{"compound": "CsMgP", "space_group": "P4/nmm", "method": "GGA-PBE", "theoretical density [g cm⁻³]": 3.41, "decomposition energy ΔE_d (compound minus competing phases) [meV/atom]": -115}
{"compound": "Ho2ScInO6", "space_group": "C2/m", "method": "optB86b-vdW", "cell volume per atom [Å^3/atom]": 12}
{"compound": "Na2Fe3O4N", "space_group": "P21", "method": "r²SCAN", "cell volume per atom [Å^3/atom]": 13}
{"compound": "chloromagnesite (anhydrous magnesium chloride)", "method": "r²SCAN+rVV10", "net magnetic moment μ [μB per atom]": 0.0}